Simulation summary

- single-atom F adsorbate on the mixed Al+Co termination of CoAl(110): RPBE//rev-vdW-DF2 (remark: the same calculation in rev-vdW-DF2 missed its lab check) adsorption energy (negative if bound) -4.20 eV, formation energy (against HF(g) and H2(g)) -0.52 eV
- one antimony atom incorporated on the aluminum sublattice of RhAl at 4.3 Å below the Al/Rh-terminated (110) face: RPBE on rescaled rev-vdW-DF2 geometries (remark: the same calculation in rev-vdW-DF2 missed its lab check on pure metals) substitution energy (Sb taken from gaseous SbH3 minus 3/2 H2, Al returned to solid Al) 1.75 eV
- intermetallic RuAl [Pm-3m], substitutional platinum on the aluminum site: DFT-r2SCAN Bader charge of Pt -0.65 e, magnetic moment of Pt 0.0 μB, relaxation volume 3.4 Å³, shortest Pt-Ru distance 2.61 Å, shortest Pt-Al distance 2.98 Å
- the aqueous cleavage of the Ti-N bond of TiF3-NH2 (a cluster model of the oxidised surface of a nitride of Ti) by HF with H3O⁺, 3 further explicit waters, etchant at 1 mol/L, its parts already together, a path on which the metal first binds the new group: PBE0-D3(BJ)/SMD//B3LYP-D4 (remark: this method missed its lab check; the metal has fewer neighbors than in many solids, so may react far more easily than its film; the metal may hold too few waters; ωB97M-V's barriers on metals are below measured ones) Gibbs energy barrier at 25 °C (largest rise from the reactants or any minimum reached first) 62.4 kJ/mol, log10 of the Eyring rate per bond in s⁻¹ (25 °C, 1 mol/L of preassociated etchant) 1.9